First-principles data

Task: estimate the DFT (LDA) result for TaHfCN [R3m] (using the TaNbCN cell parameters).
Answer: density of states within about 0.2 eV of the Fermi level 0.280 states/eV per atom and mean Fermi velocity 8.081 10⁵ m/s

Q: What does DFT (LDA) give for Ta2W [Fmmm] (ε_[100] = -0.75%, uniaxial)?
A: The density of states within about 0.2 eV of the Fermi level is 0.868 states/eV per atom, the mean Fermi velocity is 6.016 10⁵ m/s, the energy relative to the unstrained cell is 0.759 meV/atom and the uniaxial stress, positive in tension is -1.702 GPa.

Q: What does DFT-PBEsol give for Ag3CuSn4 [P-3m1]?
A: The density of states within about 0.2 eV of the Fermi level is 0.369 states/eV per atom.

Q: What does DFT-PBE give for PdAuSn6Bi2 [C2]?
A: The density of states within about 0.2 eV of the Fermi level is 0.433 states/eV per atom.

Q: What does DFT-r2SCAN give for NbW2Mo [P2/m] ((001) plane strained biaxially by +2%)?
A: The density of states within about 0.2 eV of the Fermi level is 0.391 states/eV per atom, the mean Fermi velocity is 7.766 10⁵ m/s, the energy relative to the unstrained cell is 16.27 meV/atom and the mean in-plane stress, positive in tension is 8.194 GPa.

Task: estimate the DFT-PBE result for Cr3AlN [Pm-3m].
Answer: density of states within about 0.2 eV of the Fermi level 1.103 states/eV per atom

Task: estimate the revTPSS result for MnCoPt3Pd3 [P-4m2].
Answer: density of states within about 0.2 eV of the Fermi level 0.989 states/eV per atom, spin polarisation near the Fermi level -10.17 % and largest spin moment on one atom 3.841 μB

Task: estimate the PBE+U result for GdRh3B [Pm-3m].
Answer: density of states within about 0.2 eV of the Fermi level 0.680 states/eV per atom, spin polarisation near the Fermi level 0.81 % and largest spin moment on one atom 7.049 μB

In experiments on CoFe (Pm-3m), the ordered moment is 2.9 μB (for Fe).
Task: estimate the DFT-r2SCAN result for CoFe [R-3m] (CuPt-type input structure).
Answer: density of states within about 0.2 eV of the Fermi level 0.783 states/eV per atom, mean Fermi velocity 3.479 10⁵ m/s, spin polarisation near the Fermi level -67.37 % and largest spin moment on one atom 2.843 μB

Q: What does DFT-PBEsol give for HfZrVS6 [P3m1]?
A: The density of states within about 0.2 eV of the Fermi level is 0.632 states/eV per atom, the spin polarisation near the Fermi level is 49.40 % and the largest spin moment on one atom is 1.555 μB.

Task: estimate the SCAN result for Na2BaNBr [P4/mmm] ((110) plane strained biaxially by +3%).
Answer: density of states within about 0.2 eV of the Fermi level 0.229 states/eV per atom

Task: estimate the DFT-PBEsol result for Mn3FePd3Ni [Imm2] (remark: not the ground state).
Answer: density of states within about 0.2 eV of the Fermi level 0.820 states/eV per atom, spin polarisation near the Fermi level -59.68 % and largest spin moment on one atom 3.646 μB

Task: estimate the DFT (LDA) result for BiFeO3 [R3c] ((10-10) plane strained biaxially by -1%) (remark: doubtful).
Answer: density of states within about 0.2 eV of the Fermi level 0.672 states/eV per atom

Task: estimate the DFT-PBEsol result for SiSn [I-4m2].
Answer: density of states within about 0.2 eV of the Fermi level 0.398 states/eV per atom and mean Fermi velocity 12.55 10⁵ m/s

Task: estimate the WC result for MgNi2In [Fm-3m] (on the lattice of MgAg2In).
Answer: density of states within about 0.2 eV of the Fermi level 0.776 states/eV per atom, mean Fermi velocity 4.795 10⁵ m/s and largest spin moment on one atom 0.000 μB

Task: estimate the DFT-r2SCAN result for AgCuAl2 [R3m].
Answer: density of states within about 0.2 eV of the Fermi level 0.269 states/eV per atom and mean Fermi velocity 9.541 10⁵ m/s